With SevenNet-0 (machine-learned potential), we obtain for intermetallic CoPtNi₂Al₄ [P4mm] an elastic stiffness coefficient c44 of 40.60 GPa, a Poisson's ratio (Voigt–Reuss–Hill average) of 0.419, an aggregate compressional wave velocity VP of 5.124 km s⁻¹, a transverse acoustic velocity vT in polycrystalline form of 1.912 km s⁻¹ and a Debye temperature ΘD from the average sound velocity of 277.4 K. Calculations on niobium silicide (Nb₄Si₃) [I4/mmm] with PET-OMat-S (machine-learned potential) yield an elastic stiffness coefficient c44 of 48.44 GPa, a Poisson's ratio (Voigt–Reuss–Hill average) of 0.324, an aggregate compressional wave velocity VP of 6.259 km s⁻¹, a transverse acoustic velocity vT in polycrystalline form of 3.195 km s⁻¹ and a Debye temperature ΘD from the average sound velocity of 420.6 K. With r²SCAN+rVV10, we obtain for calcium manganese chloride (Ca₂MnCl₆) [R3̄] an elastic stiffness coefficient c44 of 6.08 GPa, a maximum local spin moment of 4.532 μB and a Poisson's ratio (Voigt–Reuss–Hill average) of 0.267. With PET-OMAD-S (machine-learned potential), we obtain for intermetallic Nb₆W [R3̄] an elastic stiffness coefficient c44 of 34.40 GPa, a Poisson's ratio (Voigt–Reuss–Hill average) of 0.416, an aggregate compressional wave velocity VP of 4.437 km s⁻¹, a transverse acoustic velocity vT in polycrystalline form of 1.686 km s⁻¹ and a Debye temperature ΘD from the average sound velocity of 220.5 K. With AM05, we obtain for intermetallic K₂Cu [P6/mmm] an elastic stiffness coefficient c44 of 1.90 GPa. With DFT (r2SCAN), we obtain for ScMnPb [P4/nmm] (remark: doubtful) an elastic stiffness coefficient c44 of 34.91 GPa, an orbital magnetic moment of the most magnetic element of 0.021 μB, a Poisson's ratio (Voigt–Reuss–Hill average) of 0.248, an aggregate compressional wave velocity VP of 4.096 km s⁻¹, a transverse acoustic velocity vT in polycrystalline form of 2.372 km s⁻¹ and a Debye temperature ΘD from the average sound velocity of 280.1 K. Calculations on Sr3Fe2O4F2 [I4/mmm] with PET-OMat-S (machine-learned potential) yield an elastic stiffness coefficient c44 of 16.82 GPa, a Poisson's ratio (Voigt–Reuss–Hill average) of 0.312, an aggregate compressional wave velocity VP of 5.176 km s⁻¹, a transverse acoustic velocity vT in polycrystalline form of 2.708 km s⁻¹ and a Debye temperature ΘD from the average sound velocity of 365.4 K. Calculations on cadmium mercury sulfide (Cd₅Hg₂S₇) [R3m] with PET-OMat-S (machine-learned potential) yield an elastic stiffness coefficient c44 of 15.28 GPa, a Poisson's ratio (Voigt–Reuss–Hill average) of 0.348, an aggregate compressional wave velocity VP of 3.764 km s⁻¹, a transverse acoustic velocity vT in polycrystalline form of 1.817 km s⁻¹ and a Debye temperature ΘD from the average sound velocity of 204.3 K. With SevenNet-l3i5 (machine-learned potential), we obtain for Ba₂SbBr [R3̄m] (on the lattice of Ba2BiBr) an elastic stiffness coefficient c44 of 8.00 GPa, a Poisson's ratio (Voigt–Reuss–Hill average) of 0.302, an aggregate compressional wave velocity VP of 1.854 km s⁻¹, a transverse acoustic velocity vT in polycrystalline form of 0.987 km s⁻¹ and a Debye temperature ΘD from the average sound velocity of 94.16 K. With PET-OMat-S (machine-learned potential), we obtain for Lu3NiGa2Ge3 [P-62m] an elastic stiffness coefficient c44 of 49.22 GPa, a Poisson's ratio (Voigt–Reuss–Hill average) of 0.247, an aggregate compressional wave velocity VP of 3.863 km s⁻¹, a transverse acoustic velocity vT in polycrystalline form of 2.240 km s⁻¹ and a Debye temperature ΘD from the average sound velocity of 278.8 K. With MACE-MPA-0 (machine-learned potential), we obtain for yttrium nickel aluminum germanide (Y₂Ni₃AlGe₄) [P4̄m2] an elastic stiffness coefficient c44 of 24.15 GPa, a Poisson's ratio (Voigt–Reuss–Hill average) of 0.359, an aggregate compressional wave velocity VP of 4.824 km s⁻¹, a transverse acoustic velocity vT in polycrystalline form of 2.260 km s⁻¹ and a Debye temperature ΘD from the average sound velocity of 296.3 K. Calculations on MgZrHg [P4/nmm] with DFT-PBEsol yield an elastic stiffness coefficient c44 of 61.68 GPa. With SevenNet-0 (machine-learned potential), we obtain for Cs2N3Cl [P4/mbm] an elastic stiffness coefficient c44 of 3.05 GPa, a Poisson's ratio (Voigt–Reuss–Hill average) of 0.307, an aggregate compressional wave velocity VP of 2.514 km s⁻¹, a transverse acoustic velocity vT in polycrystalline form of 1.325 km s⁻¹ and a Debye temperature ΘD from the average sound velocity of 145.4 K. Calculations on barium calcium sulfide (BaCa₃S₄) [P4/mmm] (on the lattice of BaSr3S4) with SevenNet-l3i5 (machine-learned potential) yield an elastic stiffness coefficient c44 of 21.71 GPa, a Poisson's ratio (Voigt–Reuss–Hill average) of 0.223, an aggregate compressional wave velocity VP of 4.605 km s⁻¹, a transverse acoustic velocity vT in polycrystalline form of 2.750 km s⁻¹ and a Debye temperature ΘD from the average sound velocity of 293.4 K. Calculations on Ag₂LiSbTe₄ [I4̄2m] with PET-OMAD-S+D3(BJ) (machine-learned potential) yield an elastic stiffness coefficient c44 of 13.04 GPa, a Poisson's ratio (Voigt–Reuss–Hill average) of 0.374, an aggregate compressional wave velocity VP of 2.958 km s⁻¹, a transverse acoustic velocity vT in polycrystalline form of 1.327 km s⁻¹ and a Debye temperature ΘD from the average sound velocity of 142.8 K. With MACE-MPA-0 (machine-learned potential), we obtain for SrPt₂SiGe [I4mm] an elastic stiffness coefficient c44 of 32.08 GPa, a Poisson's ratio (Voigt–Reuss–Hill average) of 0.403, an aggregate compressional wave velocity VP of 3.116 km s⁻¹, a transverse acoustic velocity vT in polycrystalline form of 1.259 km s⁻¹ and a Debye temperature ΘD from the average sound velocity of 157.6 K.